trigonal Ga2GeSb (P-3m1); r2SCAN+rVV10; total magnetic moment per atom 0.0 μ_B/atom
trigonal AgGeF3 (P3); r2SCAN+rVV10; crystal density 5.64 g/cm^3; energy relative to competing phases 41 meV atom⁻¹; energy of cohesion 3.92 eV per atom; D(EF) 0.05 per eV per atom
monoclinic Lu3O4 (C2/c); r2SCAN; formation enthalpy -3.6 eV per atom
Sr2YBiSe5 (C2/m); r2SCAN+rVV10; mean atomic volume 31 A^3/atom